Within rev-vdW-DF2, gaseous Zr(C11H19O4)2(NEt2)2 (C11H19O4 has SMILES CC(C)(C)OC(=O)C=C([O-])OC(C)(C)C) (from the crystal with space group P-1, 4 formula units per primitive cell, hypothetical packing copied from the Hf analogue, an ordered model of a disordered crystal) is found to have a total dipole moment of 0.71 D, a mean r(Zr–O) of 2.188 Å and a mean r(Zr–N) of 2.073 Å. Within scalar-relativistic r²SCAN, the isolated neutral F–Tc diatomic system (lowest state identified, negative values mean the technetium end is negative) is found to have a dipole moment function μ(R) at R = 1.1 Å of -3.19 D, a dipole moment function μ(R) at R = 1.2 Å of -2.37 D, a dipole moment function μ(R) at R = 1.3 Å of -1.73 D, a dipole moment function μ(R) at R = 1.4 Å of -0.72 D, a dipole moment function μ(R) at R = 1.5 Å of 0.24 D and a dipole moment function μ(R) at R = 1.6 Å of 1.15 D. Within ωB97M-V without VV10//ωB97X-D3(BJ), gaseous (SiMeCl2)2 (name: 1,1,2,2-tetrachloro-1,2-dimethyldisilane) is found to have a total dipole moment of 0.00 D and an isotropic static electronic polarizability of 19.4 Å^3. Within rev-vdW-DF2, gaseous GaC6H13O3, the monomer of Ga2(C4H7O3)2(Me)4 (C4H7O3 has SMILES COC(=O)C(C)[O-]) (from the crystal with space group P21/c, 2 formula units per primitive cell) is found to have a total dipole moment of 4.23 D and a lowest harmonic vibrational frequency of 36 cm^-1.